DFT results

| Compound | Space group | System | Functional | E_g of the adopted band structure in HSE06 with spin-orbit interaction [eV] |
|---|---|---|---|---|
| Mg3In2Se6 | R3 | - | r²SCAN's bands fitted to HSE06's (with spin-orbit coupling) | 1.96 |
| tetragonal Ag2GaAlTe4 | I-4, #82 | - | r²SCAN's bands fitted to HSE06's (with spin-orbit coupling) | 1.63 |
| rhombohedral CdAlSbTe | R3m, #160 | - | r²SCAN's bands fitted to HSE06's (with spin-orbit coupling) | 1.44 |
| MgCdSe2 | P-4m2 | - | r²SCAN's bands fitted to HSE06's (with spin-orbit coupling) | 2.31 |
| rhombohedral CdGa4As4S | R3m, #160 | - | r²SCAN's bands fitted to HSE06's (with spin-orbit coupling) | 1.37 |
| cubic InGa7As8 | F-43m, #216 | - | r²SCAN's bands fitted to HSE06's (with spin-orbit coupling) | 1.00 |
| orthorhombic GeSe2 | Fdd2, #43 | - | r²SCAN's bands fitted to HSE06's (with spin-orbit coupling) | 2.50 |
| monoclinic Mg2NbN3 | C2/c, #15 | - | r²SCAN's bands fitted to HSE06's (with spin-orbit coupling) | 2.31 |
| triclinic Nb2Te9 | P-1, #2 | temperature: 300, bands: hse06, carriers: holes, doping: 19 | r²SCAN's bands fitted to HSE06's (with spin-orbit coupling) | 0.91 |
| trigonal Au2InGaO4 | P-3m1, #164 | - | r²SCAN's bands fitted to HSE06's (with spin-orbit coupling) | 0.81 |
| MgHg2S3 | Imm2 | - | r²SCAN's bands fitted to HSE06's (with spin-orbit coupling) | 1.53 |
| Cu2Ta4O11 | C2/c | - | r²SCAN's bands fitted to HSE06's (with spin-orbit coupling) | 2.47 |
| monoclinic Zn2TeS | Cm, #8 | - | r²SCAN's bands fitted to HSE06's (with spin-orbit coupling) | 1.94 |
| tetragonal MgHg3S4 | I-42m, #121 | temperature: 900, bands: hse06, carriers: electrons, doping: 19 | r²SCAN's bands fitted to HSE06's (with spin-orbit coupling) | 1.38 |
| orthorhombic MgSiAsP | I212121, #24 | - | r²SCAN's bands fitted to HSE06's (with spin-orbit coupling) | 1.86 |
| tetragonal LiBO2 | - | - | r²SCAN's bands fitted to HSE06's (with spin-orbit coupling) | 9.21 |
| Ag2In2Te3S | C2 | temperature: 600, bands: hse06, carriers: electrons, doping: 19 | r²SCAN's bands fitted to HSE06's (with spin-orbit coupling) | 0.94 |
| tetragonal CdSiP2 | I-42d, #122 | - | r²SCAN's bands fitted to HSE06's (with spin-orbit coupling) | 1.98 |
| monoclinic BaSiP2 | C2/c, #15 | temperature: 600, bands: hse06, carriers: holes, doping: 19 | r²SCAN's bands fitted to HSE06's (with spin-orbit coupling) | 1.42 |
| Ca6Sn2NF | Fm-3m | temperature: 600, bands: hse06, carriers: holes, doping: 19 | r²SCAN's bands fitted to HSE06's (with spin-orbit coupling) | 0.51 |
| cubic CoSbS | P213, #198 | - | r²SCAN's bands fitted to HSE06's (with spin-orbit coupling) | 1.32 |
| monoclinic Cu2In2SiS6 | C2, #5 | temperature: 600, bands: hse06, carriers: holes, doping: 19 | r²SCAN's bands fitted to HSE06's (with spin-orbit coupling) | 2.08 |
| AlS | P63/mmc | - | r²SCAN's bands fitted to HSE06's (with spin-orbit coupling) | 2.00 |
| tetragonal SrTiN2 | P4/nmm, #129 | - | r²SCAN's bands fitted to HSE06's (with spin-orbit coupling) | 1.94 |